First-principles data

## Cl-covered Si(001)-2×1, with one C atom just under the site, reaction SiH4(g) + Cl* → H* + SiH3Cl(g) (exchange with a surface group; the two bonds swap partners) at a surface Si atom, 2.36 nm² simulation cell
transition-state theory on ωB97M-V//r2SCAN+rVV10 with a CCSD(T) cluster correction results
remark: not checked against measurements
log₁₀ of the rate of crossing the barrier from the gas, per free site, in s⁻¹, at p = 1 Torr and T = 400 °C: -9.1
log₁₀ of the rate of crossing the barrier from the gas, per free site, in s⁻¹, at p = 1 Torr and T = 600 °C: -6.4
log₁₀ of the rate of crossing the barrier from the gas, per free site, in s⁻¹, at p = 1 Torr and T = 800 °C: -4.6
log₁₀ of the rate of crossing the barrier from the gas, per free site, in s⁻¹, at p = 1 Torr and T = 1000 °C: -3.4

## 2H-MoSe2, In replacing Mo
HSE06 results
nearest-neighbour In–Se distance, charge state 0: 2.66 Å
off-center displacement of In (charge state 0): 0.07 Å
nearest-neighbour In–Se distance, charge state -1: 2.66 Å
off-center displacement of In (charge state -1): 0.07 Å
nearest-neighbour In–Se distance, charge state -2: 2.63 Å
off-center displacement of In (charge state -2): 0.09 Å

## Ir(CH2CHCH2)2(CH2CHCH)/Ir(211)
optB88-vdW//rev-vdW-DF2 results
remark: the same calculation in rev-vdW-DF2 missed its lab check; some starts fell apart, so it may be short-lived
formation energy referenced to solid Ir and gas-phase CH4 and H2: 5.32 eV

## gaseous triaz, name: the neutral radical of the 1,3-diisopropyltriazenido ligand
r2SCAN-D4//ωB97X-D3(BJ) results
remark: not checked against measurements
vertical IE: 8.02 eV
vertical EA: 1.07 eV
vertical electron detachment energy of the anion: 2.23 eV

## reaction Ti(C2H5)F3* + H* → TiF3* + C2H6* on Al-terminated Al3Ti(110)
optB88-vdW//rev-vdW-DF2 results
remark: this method puts whole depositions too far uphill
reaction energy for separately adsorbed reactants and products: 0.05 eV

## amorphous multicomponent oxide with In, Ga and Zn cations in a mole ratio of 5:1:6, Ga atom (bonded to 4 O; 2.83 Å from the defect) at interstitial H (charge -1; as H on metal; nearest metals Zn at 1.7 Å, Zn at 1.7 Å, Ga at 2.8 Å, Zn at 3.0 Å and In at 3.1 Å)
LAK on r2SCAN geometries results
remark: such values missed their lab check; a learned potential made the glass; usually not the lowest form at this charge
⁷¹Ga NMR quadrupolar coupling parameter C_Q: 16.0 MHz

## bare NiAl(110), C atom (bonded to 3 H and C) of intact adsorbed BuSH, coverage 1.08 per nm²
r2SCAN on r2SCAN+rVV10 geometries results
initial-state Bader charge of C (no core hole): 0.04 e

## a-InGaZnO4 model prepared by cooling at 270 K/ps, O atom (of a hydroxyl; neighbours Zn at 2.08 Å (which has 5 O), Zn at 2.11 Å (4 O), In at 2.19 Å (5 O); H at 0.975 Å; 0.98 Å from the defect) at interstitial H (charge +1; as a hydroxyl; nearest metals Zn at 2.5 Å, Zn at 2.5 Å, In at 2.7 Å, Ga at 3.0 Å and Ga at 3.0 Å)
LAK with a full core hole on r2SCAN geometries results
remark: such values missed their lab check; a learned potential made the glass
O K-edge XANES onset shift (same atom, with defect minus without): 2.47 eV
O K-edge XANES centroid shift (same atom, with defect minus without): 0.65 eV

## Cu in Fm-3m, cubic, freestanding (110) thin film (t = 4.05 nm), [001] transport, 32 ML slab, 300 K
RPBE on rescaled r2SCAN geometries results
remark: not checked against measurements
ballistic electrical conductance per unit transverse length: 48.4 G₀/nm
Sharvin conductance per unit cross section GSh/A: 0.903 ×10¹⁵ S/m²
ballistic conductance per unit area relative to bulk: 0.860
ratio of electrical conductivity to that of the bulk for a common constant relaxation time: 0.780

## the reaction CHC(CH)O* → CHC(C)O* + H* on Ru(10-15)
harmonic transition-state theory on optB88-vdW//rev-vdW-DF2 results
remark: the same calculation in rev-vdW-DF2 missed its lab check on barriers
log10(kf/s⁻¹) at 200 °C: 8.4
log10(kf/s⁻¹) at 300 °C: 9.2
log10(kf/s⁻¹) at 400 °C: 9.8
log10 of the reverse rate coefficient in s⁻¹ per surface site at 300 °C, for unit coverages of the reacting species: 6.6

## Lu5Ir3 in P63/mcm, r2SCAN structure
r2SCAN + spin-orbit coupling results
areal ballistic conductance for transport normal to the (0001) plane: 0.219 ×10¹⁵ S/m²
areal ballistic conductance for transport normal to the (10-10) plane: 0.200 ×10¹⁵ S/m²
areal ballistic conductance for transport normal to the (11-20) plane: 0.198 ×10¹⁵ S/m²
areal ballistic conductance for transport normal to the (10-11) plane: 0.221 ×10¹⁵ S/m²

## Hf0.5Zr0.5O2 in the polar orthorhombic Pca2_1 structure with Mo replacing 12.5% of the cations and 6.25% of the cation sites left empty for charge compensation, cell and ions relaxed to zero stress, single Zr14Hf12Mo4O64 SQS cell, single-domain state, 1 along the long axis, 3 along P measured from the fluorite phase
LDA results
remark: not checked against measurements
e31: -3.51 C/m2
e32: -2.06 C/m2
e15: -0.48 C/m2
e24: 0.52 C/m2

## amorphous-phase GeO2, reaction Ge-O + H2O → Ge-OH + H-O of one molecule with one Ge-O bond, product structure from scission of a representative 1.75 Å bond in a 122° Ge–O–Ge bridge, target Ge originally bound to 4 O, departing O to 2 Ge
r2SCAN+rVV10 results
remark: a learned potential made the glass; the attacked bond doesn't fully break
separation between the Ge under attack and the departing O: 2.05 Å
distance of the molecule's oxygen atom from the attacked germanium atom: 1.80 Å
separation of the migrating hydrogen from the molecule-derived oxygen: 2.67 Å
distance of the transferred hydrogen atom from the leaving oxygen atom: 1.00 Å

## intermediate in the aqueous oxidation of the Si-Si bond of SiF-Si under the dimer of a nine-atom cage cut from Si(100) and capped with H (a cluster model of silicon) by peracetic acid, 3 further explicit waters, etchant at 1 mol/L, multistep oxidation; at this point: adduct
B3LYP-D4/C-PCM results
silicon–silicon separation along the bond to the leaving group: 2.368 Å
d(Si–O) of the new bond: 1.998 Å
bond angle between the newly attached and departing groups: 91 degrees

## c-BN, F replacing N
r2SCAN with HSE06 band edges results
remark: the host's gap may be too narrow
E(2+/1+) - E_VBM: 3.97 eV
E_CBM - E(2+/1+): 1.82 eV
E(1+/0) - E_VBM: 4.89 eV
E_CBM - E(1+/0): 0.90 eV

## second intermediate in In–N bond cleavage of In(OH)2(H2O)-NHIn(OH)2(H2O) (InN cluster model) by H3PO4 in water, 3 further explicit waters, etchant at 1 mol/L, a path on which the metal first binds the new group; at this point: with the bond whole and a new group other than water on the metal
B3LYP-D4/C-PCM results
interatomic distance r(In-N) for the bond to the departing group: 2.214 Å

## gas-phase reaction BH2OCH(CH2N(CH3)2)(CH3) → BH2OCH(CH2NCH3)(CH3) + CH3
CCSD(T)//PBE0-D3(BJ) results
remark: not checked against measurements
ΔrH(298 K): 313.1 kJ mol⁻¹

## vacancy-compensated Er-doped Pca2₁ HfO2, Er on 6.25% of cation sites and vacancies on 1.56% of O sites, fully relaxed Hf30Er2O63 supercell, one special quasi-random structure
r2SCAN+rVV10 results
mean Born dynamical charge of Er: 3.91 e
mean Born dynamical charge of Hf: 5.17 e
mean Born dynamical charge of O: -2.59 e

## clean tungsten (110) surface, (cyclopentadienyl)tris(dimethylamido)hafnium adsorbed on a full inhibitor layer of benzenethiol (bound by PhSH → C6H5* + S* + ½ H2; 2.0 per nm²), 1.48 nm² periodic slab model
r2SCAN+rVV10 results
d_min(H_molecule–S_inhibitor): 2.77 Å
elevation of the precursor's Hf above the highest non-hydrogen atom of the undisturbed layer: 3.6 Å
net Bader charge of the adsorbed molecule: -0.01 e

## baddeleyite-type HfO2, Si replacing Hf, most stable geometry for each charge state
DD-r2SCAN results
remark: not checked against measurements
relaxation volume in charge state -1 with the Fermi level at the valence band maximum: 5.8 Å^3
defect relaxation volume in charge state -1 at EF = E_CBM: 4.5 Å^3

## gas-phase ion-pair formation e⁻ + BMe2(NHtBu) → BMe(NHtBu)⁺ + CH3⁻ + e⁻
ωB97M-V//ωB97X-D3(BJ) results
remark: not checked against measurements
thermodynamic energy threshold E_thr at 0 K: 9.73 eV

## amorphous solid RuSi, generated by melt quenching
PBEsol results
remark: a learned potential made the glass
typical Ru–Ru nearest-neighbor distance: 2.78 Å
typical d(Ru–nearest Si): 2.35 Å
typical Si–Si nearest-neighbor distance: 2.56 Å

## diamond cubic Si, pair made of an Al substitutional and a S substitutional, net charge +1 e
r2SCAN results
remark: such values missed their lab check; one k-point can split like atoms by about 0.3 eV; the frozen core may make Si's shifts 10 to 20% too large
mean Si 2p BE shift vs. defect-free bulk in the initial-state approximation (3 atoms 3.0 Å from the defect centre, lower-valued of 2 groups at this distance): -0.24 eV
Si 2p BE(defective) − BE(pristine), initial state only, 3-atom mean for the higher-valued of 2 kinds of site at 3.0 Å from the defect centre: 1.34 eV
Si 2p core-electron binding energy shift ΔCEBE referenced to defect-free bulk (initial-state model, mean of 4 atoms at a distance of 4.0 Å from the defect centre): 0.41 eV
Si 2p core-electron binding energy shift ΔCEBE referenced to defect-free bulk (initial-state model, mean of 3 atoms at a distance of 4.8 Å from the defect centre): 0.41 eV
Si 2p core-electron binding energy shift ΔCEBE referenced to defect-free bulk (initial-state model, mean of 3 atoms at a distance of 4.9 Å from the defect centre): 0.14 eV

## surface reaction HCOOH_ads → CHOH_ads + O_ads on Mo(110) with 10.7 × 10¹⁴ cm⁻² of preadsorbed O, periodic surface cell of 1.12 square nanometres
harmonic transition-state theory on RPBE//rev-vdW-DF2 results
remark: the layer has a lower arrangement that the search missed; the barrier may be far too high, as the path may not begin at the reactant's lowest pose; counts from the reactant's rearranged layer; the top may be too high, as its layer is in a higher form than the reactant's
log10 of the reverse rate coefficient in s⁻¹ per surface site at 300 °C, for unit coverages of the reacting species: -6.3

## reaction Ti(C6H6)2(g) + 1/2 [AlCl3]2(g) + 3/2 H2(g) → TiAl(s) + 2 C6H6(g) + 3 HCl(g)
optB88-vdW//rev-vdW-DF2 results
remark: this method missed its lab check, putting depositions too far uphill
ΔE_rxn (electronic): 3.14 eV
Gibbs free energy change at 200 °C for gaseous reactants and products each at 1 bar: 1.77 eV
Gibbs free energy change at 300 °C for gaseous reactants and products each at 1 bar: 1.48 eV
Gibbs free energy change at 400 °C for gaseous reactants and products each at 1 bar: 1.20 eV

## wurtzite AlN with 8.33% Mg and 4.17% Ta on the cation sublattice, fully relaxed Al42Mg4Ta2N48 supercell, one special quasi-random structure
r2SCAN results
remark: the same calculation in r2SCAN+rVV10 missed its lab check
εxx^∞ (x ⊥ c): 4.36
high-frequency relative permittivity ε∞ along c: 4.58

## YPd in Cmcm, averaged over orientations, single crystal with fully diffuse surfaces
RPBE + a Boltzmann size-effect model results
remark: not checked against measurements; its bulk resistivity comes from a calculation that missed its lab check
295 K resistivity of a 5 nm-thick film: 32.1 μΩ-cm
295 K resistivity of a 10 nm-thick film: 24.4 μΩ-cm
295 K resistivity of a 20 nm-thick film: 20.3 μΩ-cm
295 K resistivity of a 50 nm-thick film: 18.0 μΩ-cm

## asymmetric (9 2 -1)/(-4 3 -19) grain boundary with a misorientation of 88° in C11b WSi2
PBEsol results
remark: not checked against measurements
grain boundary energy per unit area: 2.31 J/m^2

## amorphous multicomponent oxide with In, Ga and Zn cations in a mole ratio of 4:1:1, interstitial H (charge 0; as H on metal; nearest metals In at 2.2 Å, In at 2.6 Å, Ga at 2.6 Å, In at 2.7 Å and In at 3.0 Å)
r2SCAN results
remark: not checked against measurements; a learned potential made the glass; the structure isn't a minimum in HSE06; this form is never the stable one in HSE06
RMS field spread σB of the whole In, Ga and H EPR hyperfine pattern about its center of gravity: 45.2 mT
residual In, Ga and H hyperfine-induced ESR width without the dominant nucleus (SD of the full spectrum about its centre): 23.9 mT
spin-density participation ratio normalised to a cell of about 170 atoms: 0.025

## an isolated pair of neutral Na and Ta atoms, lowest electronic state found
scalar-relativistic r2SCAN results
excitation energy from the lowest to the next electron configuration found at 2 Å: 0.02 eV
excitation energy from the lowest to the next electron configuration found at 2.2 Å: 0.18 eV
excitation energy from the lowest to the next electron configuration found at 2.4 Å: 0.25 eV
excitation energy from the lowest to the next electron configuration found at 2.6 Å: 0.27 eV

## free-standing (111) slab of polar orthorhombic (Pca21) Hf0.5Zr0.5O2 with 5 cation layers, polar c axis, layer-by-layer Hf/Zr ordering, OH⁻ and H⁺ adsorbed on the positive and negative faces respectively, each at 2 per 45 Å²
r2SCAN+rVV10 results
remark: the same calculation in HSE06 missed its lab check; it may have no barrier to the lower form; sensitive to the arrangement of H; only metastable; the k-mesh can miss a band edge
IE from the bulk valence band edge (P⁺ face): 5.76 eV
ionization energy from the bulk VBM at the negative polar surface: 5.48 eV

## elementary step star-C4(ads) → CCC(ads) + C(ads) on the Al termination of Al3Ta(110), star-C4: three bare carbon atoms around a fourth
r2SCAN+rVV10//rev-vdW-DF2 results
remark: not checked against measurements
reaction energy for separately adsorbed reactants and products: -0.53 eV